Computed values

tetragonal TiTaCu2 in P4/mmm by PET-OMat-S (machine-learned potential) → Hill shear modulus 39.90 GPa, VRH-averaged elastic modulus E 110.3 GPa, elastic stiffness coefficient c11 181.2 GPa, elastic stiffness coefficient c12 144.5 GPa, elastic stiffness coefficient c13 147.5 GPa, elastic stiffness coefficient c33 168.4 GPa
zinc-blende AlAs in F-43m by DFT-PBEsol → Hill shear modulus 39.49 GPa, VRH-averaged elastic modulus E 100.2 GPa, elastic stiffness coefficient c11 108.0 GPa, elastic stiffness coefficient c12 54.64 GPa, elastic stiffness coefficient c44 51.35 GPa, Poisson's ratio from the Hill-averaged bulk and shear moduli 0.269; vs lab value: shear modulus = 42.4 GPa, Young's modulus = 116 GPa, C11 = 119.9 GPa (zincblende), C12 = 57.2 GPa (zinc blende, 300 K), C44 = 59.4 GPa (cubic, 298 K), Poisson's ratio = 0.27
tetragonal Ta3NbC4 in P4/mmm by PET-OMAD-S (machine-learned potential) → Hill shear modulus 150.4 GPa, VRH-averaged elastic modulus E 386.4 GPa, elastic stiffness coefficient c11 490.1 GPa, elastic stiffness coefficient c12 276.2 GPa, elastic stiffness coefficient c13 130.5 GPa, elastic stiffness coefficient c33 634.6 GPa
Nb2MoCN2 in P-6m2 by MACE-MPA-0 (machine-learned potential) → Hill shear modulus 105.8 GPa, VRH-averaged elastic modulus E 286.4 GPa, elastic stiffness coefficient c11 486.3 GPa, elastic stiffness coefficient c12 244.3 GPa, elastic stiffness coefficient c13 212.0 GPa, elastic stiffness coefficient c33 626.2 GPa